First-principles data

With PBEsol ΔSCF on r²SCAN+rVV10 geometries, we obtain for an N atom (in C4H12N2Sn; bonded to 2 C and Sn; one of 2 alike) of the adsorbed product of the step O-H* + O-Sn(NMe2)3* → (O)2Sn(NMe2)2* + HNMe2 (earlier: Sn(NMe2)4 binds at O-H and loses NMe2 as HNMe2) on OH-covered β-Ga₂O₃(010) (terminal hydroxyl density 5.8 nm⁻², bridging hydroxyl density 5.8 nm⁻²) (coverage 0.73 per nm²) (remark: its lab check passed, but had no case like this; the product may have lower forms) an E_B(N 1s) (adsorbate-free surface E_vac = 0, calibrated to one experimental line) of 402.49 eV. With ωB97X-D3(BJ), we obtain for the activated complex in the gas-phase protolytic reaction between WO(CH₃O)F₃ and CH₃OH that yields WO(CH₃O)₂F₂ and HF (singlet path) a d(H–F) of the forming bond of 1.16 angstrom and a Mayer bond order of the incipient H···F bond of 0.49. With one-shot HSE06 on r²SCAN+rVV10 orbitals and geometries, we obtain for an isolated slab with 8 metal-atom layers built from bulk ferroelectric Pca21 ZrO₂ in the (011) orientation (polar axis c, bare) (remark: not checked against measurements) a polymorph energy of the bulk from which the slab was cut, measured from the monoclinic (P21/c) bulk of 62.4 meV per cation. Calculations on the aqueous oxidation of the Si-Si bond of SiH2-SiH2 in the ring SiH2(SiH2)5 (a cluster model of amorphous silicon) by H2O2 (3 further explicit waters, etchant at 1 mol/L, multistep oxidation) with ωB97M-V/C-PCM//B3LYP-D4 (remark: this method missed its lab check) yield an overall free-energy barrier ΔG‡ (25 °C, largest climb from the reactants or any earlier minimum) of 140.1 kJ/mol and a per-bond log10 TST rate (rate in s⁻¹) for 1 M etchant at T = 25 °C of -11.7. Calculations on an O atom (neighbours Zn at 1.88 Å (which has 4 O), Zn at 1.88 Å (4 O), Zn at 1.94 Å (4 O); 3.63 Å from the defect) at an O vacancy with one H 4.8 Å away (charge -1; as H on metal; the missing O was bonded to 1 In and 2 Zn; the metals nearest to the vacant site are In at 1.4 Å, Zn at 2.0 Å, Zn at 2.5 Å, Zn at 3.1 Å and Zn at 3.3 Å) in a-InGaZnO (In:Ga:Zn = 1:1:2) with LAK ΔSCF on r²SCAN geometries (remark: not checked against measurements; a learned potential made the glass; metals trap two of the electrons, and in HSE06 such forms are almost never as stable as charge +1; without the cell's charged background, about 0.2 eV higher per unit of positive charge) yield an O 1s binding energy relative to the average for oxygen in the defect-free film of -1.10 eV. Calculations on Pᵢ in cubic BAs [F4̄3m, cubic] (charge +1, no free-carrier scattering, 1e20 defects/cm³) with PBEsol (partly with r²SCAN force constants) + T-matrix and Boltzmann transport (remark: the same calculation in r2SCAN missed its lab check on dopants that give free carriers; from a small supercell, whose images affect the defect strongly) yield a phonon thermal conductivity at room temperature with mean free paths limited to 20 nm by boundary scattering of 16.0 W/(m K), a phonon thermal conductivity at room temperature with mean free paths limited to 100 nm by boundary scattering of 35.2 W/(m K) and a phonon thermal conductivity at room temperature with mean free paths limited to 1000 nm by boundary scattering of 53.5 W/(m K). With r²SCAN+rVV10 on rev-vdW-DF2 geometries, we obtain for an ordered monolayer of the alkyne C20H38 (R-C≡CH → RCC* + ½ H2, R = octadecyl) on bare (111)-oriented nickel surface (4.81 molecules per nm², 1 per cell) (remark: this kind of calculation missed its lab check; such changes were mostly too negative) a work function shift relative to the uncoated surface of -1.27 eV. With r²SCAN on HSE06 geometries, we obtain for S on C's site next to a vacancy of C in C [Fd-3m] (charge -1, spin 1/2, about D3d symmetry, nucleus: S with 6 C at 1.97 Å, part of the defect and with the most spin) a ³³S nuclear quadrupole coupling constant of -13.5 MHz and a net spin within the atom's Voronoi cell of 0.169 electrons. Calculations on HfO₂:Ba (Pca2₁, 6.25% cation-site substitution, 3.12% of O sites vacant for charge balance) ((111) film at 0% biaxial strain, one quasi-random Hf30Ba2O62 cell, uniform polarization reversal with oxygen crossing the cation planes, through Pbcm) with HSE06 on r²SCAN+rVV10 geometries yield a theoretical bandgap energy (at the transition state) of 5.11 eV. Calculations on Ti(N(CH3)2)Cl adsorbed on Si/Ti-terminated Ti5Si3(0001) with rev-vdW-DF2 (remark: this method missed its lab check; the program warned about an electronic state) yield a formation energy relative to Ti(s), CH₄(g), NH₃(g), HCl(g) and H₂(g) of -2.20 eV. Calculations on the band of the bend of SiH bonded to two Ge and Si (2 modes per cell) at the reacting site after the step SiH2Cl2(g) → SiHCl2* + H* (at the two atoms of one dimer (bare Si and bare Si)) on clean Si₀.₅Ge₀.₅(001)-(2×1) surface (2.5 nm² cell) with r²SCAN+rVV10 (remark: not checked against measurements; the product may have lower forms) yield an I_IR per cell (E ⊥ surface) of 0.8 km/mol. With one-shot HSE06 on r²SCAN+rVV10 orbitals and geometries, we obtain for an unsupported (1̄11) nanosheet comprising 6 cationic layers of m-HfO₂ (P21/c) (bare, doped with 1 Mg for Hf and 1 O vacancy per 44 Å² cell, dopants in the second cation layer) (remark: the same calculation in r2SCAN+rVV10 missed its lab check; includes a move of the O vacancy to the surface) a magnesium segregation energy relative to the mid-slab position, negative values favorable of -0.653 eV per Mg. With r²SCAN with a full core hole, we obtain for an O atom (neighbours In at 2.04 Å (which has 6 O), In at 2.09 Å (6 O), In at 2.09 Å (5 O)) in a-InZnO (In:Zn = 5:1) (defect-free, quenched sample 5, 1 eV broadening, energy scale calibrated to ZnO's measured peak) (remark: such values missed their lab check; a learned potential made the glass) an O K-edge absorption onset at a cross section of 0.25 Mb of 531.21 eV, a centroid energy of the O K-edge absorption spectrum between 528 and 548 eV of 538.54 eV, a photon energy of the 1st of 4 absorption maxima at the oxygen K edge of 532.8 eV, an O K-edge absorption peak energy (2nd of 4 peaks) of 537.5 eV, an O K-edge photoabsorption peak location (no. 3 of 4) of 539.8 eV and a photon energy of the 4th of 4 absorption maxima at the oxygen K edge of 542.7 eV. With DFT-HSE06, we obtain for Ir_Ga in 3C-GaP (net spin 0 μB at charge +2 and 1 μB at charge +1) (remark: such values missed their lab check) a Franck–Condon shift d_FC in charge state +2, from the geometry of charge state +1 of 0.19 eV, a dimensionless Huang–Rhys coupling constant S for the defect relaxing in charge state +2 from its charge +1 geometry of 10, a ħΩ (charge +2, +2/+1 configuration coordinate) of 17 meV, a Franck–Condon shift d_FC in charge state +1, from the geometry of charge state +2 of 0.20 eV, a dimensionless Huang–Rhys coupling constant S for the defect relaxing in charge state +1 from its charge +2 geometry of 10 and a ħΩ (charge +1, +2/+1 configuration coordinate) of 18 meV. With DFT-HSE06, we obtain for a Hf_Si-Hf_Si pair in β-Si₃N₄ (in its lowest form at each charge) (remark: the supercell may bias an open shell's anisotropy; not checked against measurements) a (0/-1) charge transition level above the VBM at -1.5% hydrostatic volume change of 4.180 eV, a (0/-1) charge transition level above the VBM at +1.5% hydrostatic volume change of 4.095 eV, a CTL (0/-1) referenced to the valence band edge, -2% in-plane biaxial strain on (001) of 4.227 eV, a CTL (0/-1) referenced to the valence band edge, +2% in-plane biaxial strain on (001) of 4.111 eV, a (0/-1) charge transition level above the VBM at -1% strain under uniaxial stress along [100], most favorable defect orientation of 4.126 eV and a (0/-1) charge transition level above the VBM at +1% strain under uniaxial stress along [100], most favorable defect orientation of 4.136 eV. With PBEsol on r²SCAN+rVV10 geometries, we obtain for a free-standing (110) film of 6 cation layers cut from rutile (P42/mnm) GeO2 (2×1 cell, bare, doped with 2 Al for Ge and 1 O vacancy per 36 Å² cell, dopants in the middle layers) (remark: not checked against measurements) a solution energy (taking up corundum and giving off rutile GeO2) of 0.703 eV per Al and an absolute change on doping in the vacuum-level difference between the two faces of 0.05 eV.